Simulation summary

## product complex of the gas-phase reaction Hf(CH3O)(MeCp)2(CH3) + Si(NH2)4 → Hf(CH3O)(MeCp)2(NH2) + Si(CH3)(NH2)3, singlet; second reactant: a molecular model of an amino group; surface modeled: silicon nitride
ωB97X-D3(BJ) results
Hf–C separation for the bond that undergoes scission in the reaction: 5.72 Å
Hf–C Mayer BO (bond cleaved in the reaction): 0.00
Si–N separation for the bond that undergoes scission in the reaction: 4.71 Å
Si–N Mayer BO (bond cleaved in the reaction): 0.00
r(Hf–N) for the bond made in the reaction: 2.08 Å
Hf–N Mayer BO (bond made in the reaction): 0.99